DFT results

We ran r²SCAN on Ca6HfSe8 in Fm-3m and found that its density is 4.265 g/cc, its nearest-neighbor distance averaged over all atoms is 2.835 Å, its length of lattice vector a is 11.78 Å and its average distance d_avg from Se to the 5 nearest atoms is 2.916 Å. We ran PBEsol on a substitutional molybdenum impurity at the platinum site in fluorite-type PtAl2 (1 out of 16) and found that its ΔE_sub is 4.4 eV. When P substituting for Se (next to 4 Cd) in Cd2ZnS2Se in R3 (1 in 4) is calculated with r2SCAN+SOC (remark: doubtful: it includes the strain energy of another functional's geometry), the ΔE_sub is 2.3 eV. We ran r²SCAN on a substitutional bismuth impurity at the manganese site (12-fold site) in cubic Mn4N in Pm-3m (x_Bi = 6.25%) (remark: doubtful) and found that its cell spin magnetic moment is 42.99 μB. We ran HSE06 on Pb substituting for Al in Hf3AlN in Cmcm (1 in 6) and found that its ΔE_sub is 0.9 eV. We ran r²SCAN on the (110) facet of tetragonal CaMgLa2 in P4mm (d_slab = 5.2 Å) and found that its work function is 2.7 eV. When the (001) facet of tetragonal Sr2SbBr in I4_1/amd (d_slab = 10.0 Å) is calculated with HSE06, the calculated bandgap is 1.8 eV. We ran HISS on Ni2BiSbO8 in Imm2 and found that its net spin moment is 0.2 Bohr magnetons per atom. When a neutral vacancy on the manganese sublattice in triclinic MnCl2Br2 in P-1 (supercell size: 30 atoms) is calculated with rVV10, the cell spin magnetic moment is 15 μB and the largest on-site spin moment is 2.716 μB. We ran r2SCAN+SOC on the (110) facet of tetragonal Mg4La5Al in P4/mmm (d_slab = 8.2 Å) (remark: doubtful: it includes the strain energy of another functional's geometry) and found that its surface energy is 0.8 J m-2. When a substitutional osmium impurity at the iron site in cubic ScMnFe4 in F-43m (1 out of 16) is calculated with r²SCAN, the length of lattice vector a is 6.928 Å, the average nearest-neighbor distance at the 6-coordinate dopant site is 2.483 Å and the relative change in mean atomic volume is -1.005 %. When cubic Hf3ZrN in Pm-3m is calculated with PBEsol, the Poisson's ratio (Voigt–Reuss–Hill average) is 0.269, the polycrystalline P-wave velocity is 4.727 km s⁻¹, the transverse acoustic velocity v_T in polycrystalline form is 2.656 km s⁻¹ and the Debye temperature from elastic constants is 336.8 K.